{"compound": "La4CuMn3P3O4Te", "space_group": "P4/nmm", "method": "HSE", "theoretical bandgap energy [eV]": 1.28}
{"compound": "Ga3MoO6", "space_group": "Ia-3", "method": "HSE", "theoretical bandgap energy [eV]": 2.22}
{"compound": "CdHf2O5", "space_group": "Cc", "method": "r²SCAN", "theoretical bandgap energy [eV]": 3.91}
{"compound": "LaCo4Ru", "space_group": "Cmmm", "method": "GGA-PBEsol", "theoretical bandgap energy [eV]": 0.00}
{"compound": "NiIr6Ge14", "space_group": "Im-3m", "method": "r²SCAN", "theoretical bandgap energy [eV]": 0.00}
{"compound": "NiInO3", "space_group": "R3", "method": "r2SCAN+U", "theoretical bandgap energy [eV]": 0.46}
{"compound": "Co2OBr2", "space_group": "Fddd", "method": "HSE", "theoretical bandgap energy [eV]": 3.33}
{"compound": "Pb3CdTeSe3", "space_group": "Pm-3m", "method": "HSE06 with spin-orbit coupling", "theoretical bandgap energy [eV]": 0.00}
{"compound": "Li2AgSiO4", "space_group": "P42/m", "method": "HSE", "theoretical bandgap energy [eV]": 2.07}
{"compound": "Ag4Se", "space_group": "P2_1", "method": "r2SCAN+rVV10", "theoretical bandgap energy [eV]": 0.00}
{"compound": "Sn3GeTe4", "space_group": "R3m", "method": "r2SCAN+rVV10", "theoretical bandgap energy [eV]": 0.24}
{"compound": "KBa4Bi3O", "space_group": "I4/mcm", "method": "HSE", "theoretical bandgap energy [eV]": 1.34}
{"compound": "PbRuTeO6", "space_group": "P-31c", "method": "HSE", "theoretical bandgap energy [eV]": 2.01}
{"compound": "La2NI3", "space_group": "P-1", "method": "HSE", "theoretical bandgap energy [eV]": 3.64}
{"compound": "NiHf2GeTe5", "space_group": "Pm", "method": "r2SCAN+rVV10", "theoretical bandgap energy [eV]": 0.00}
{"compound": "BiTiOsO6", "space_group": "Pna2_1", "method": "HSE", "theoretical bandgap energy [eV]": 2.00}